{"compound": "tetragonal WCaO4", "space_group": "I41/amd", "method": "LAK", "remark": "doubtful: it includes the strain energy of another functional's geometry", "formation energy [eV per atom]": -2.91, "expt.": "WCaO4 (tetragonal, I41/a): formation enthalpy -1641 kJ/mol"}
{"compound": "tetragonal AuSr2Sb", "space_group": "P4/mmm", "method": "GGA-PBEsol", "formation energy [eV per atom]": -0.83}
{"compound": "trigonal ZrSn2S4Se2", "space_group": "P3m1", "method": "optPBE-vdW", "formation energy [eV per atom]": -0.83}
{"compound": "triclinic GeC2N2S2", "space_group": "P-1", "method": "rVV10", "formation energy [eV per atom]": 0.08}
{"compound": "rhombohedral SnSiO3", "space_group": "R-3", "method": "r²SCAN", "formation energy [eV per atom]": -2.35}
{"compound": "trigonal ZnCd2Mg3S6", "space_group": "P3m1", "method": "optB86b-vdW", "remark": "doubtful: it includes the strain energy of another functional's geometry", "formation energy [eV per atom]": -1.16}
{"compound": "tetragonal Zn3LaSi", "space_group": "I4mm", "method": "PET-OMat-S (machine-learned potential)", "formation energy [eV per atom]": -0.47}
{"compound": "monoclinic Hg2Cd4S3Te2Se", "space_group": "Cm", "method": "SCAN", "remark": "doubtful: it includes the strain energy of another functional's geometry", "formation energy [eV per atom]": -0.44}
{"compound": "HfNi6Ge", "space_group": "P-6m2", "method": "GGA-PBEsol", "formation energy [eV per atom]": -0.33}
{"compound": "tetragonal Ni2TaMg", "space_group": "P4/mmm", "method": "GGA-PBEsol", "formation energy [eV per atom]": -0.19}
{"compound": "Cu4P", "space_group": "I4/m", "method": "GGA-PBEsol", "formation energy [eV per atom]": -0.01}
{"compound": "hexagonal ZnAuSc2Si2", "space_group": "P-6m2", "method": "GGA-PBEsol", "formation energy [eV per atom]": -0.66}